DFT results

6H-Ba₃SrTa₂O₉, V_Ba⁰ center (6-fold site), supercell of 30 atoms
functional: DFT (r2SCAN)
mean radial displacement of the defect's first coordination shell (positive outward): 0.145 Å
largest displacement magnitude among host-lattice atoms: 0.260 Å

tetragonal Cd₇Se₆Te (No. 119), Cl_Se center (site 2 of 3), 1 out of 12
functional: hybrid DFT (HSE06)
calculated largest energy gap near the Fermi level: 0.842 eV
calculated HOMO-LUMO gap: 0.000 eV

rhombohedral YZrP₂ (No. 166), Zrᵢ⁰ center, supercell of 28 atoms
functional: hybrid DFT (HSE06)
mean density of states in a window of roughly ±0.4 eV centred on E_F: 0.315 states/eV per atom

MnCoPd6 (P4/mmm), neutral Pd vacancy (next to 4 Mn and 8 Pd), 32-atom cell, from the pure elements
functional: DFT (r2SCAN)
formation energy E_f: 1.54 eV

WTiC2 (P31m), (10-10) surface, 5.9 Å film
functional: MACE-MPA-0 (machine-learned potential)
E_surf: 1.74 J m-2

Nb3Mo3SnGe (R3)
functional: hybrid DFT (HSE06)
mean density of states in a window of roughly ±0.4 eV centred on E_F: 0.330 states/eV per atom

AgGa2AsSe2 (I-4m2), (100) surface, 8.0 Å film
functional: HSE12
ionization potential (IP): 4.94 eV

Nb5GaSb2 (C2/c), Cd substituting for Ga, 1 in 4
functional: DFT (LDA)
mean density of states in a window of roughly ±0.4 eV centred on E_F: 0.596 states/eV per atom

orthorhombic ZrRuIn (No. 63)
functional: DFT (r2SCAN)
cell parameter a: 4.360 Å
b: 11.86 Å
unit-cell parameter c: 4.429 Å
crystal density: 8.905 g/cm3
avg. NN distance r_NN: 2.753 Å
shortest nearest-neighbor distance: 2.733 Å

tetragonal SrRhGeSi₂ (No. 107), Cu_Si center, 1 out of 10
functional: PET-MAD-S 1.6 (machine-learned potential)
ΔE_sub: 0.85 eV

tetragonal RhPd₆Ni (No. 123), Cu_Rh center, 1 out of 4
functional: DFT (r2SCAN)
remark: doubtful
ΔE_sub: -0.47 eV

monoclinic Zr₃SiGe₂ (No. 15)
functional: DFT (r2SCAN)
crystal density: 6.741 g/cm3
avg. NN distance r_NN: 2.636 Å
cell parameter a: 8.543 Å
b: 10.07 Å
unit-cell parameter c: 5.402 Å
conventional unit-cell parameter β: 108.6 deg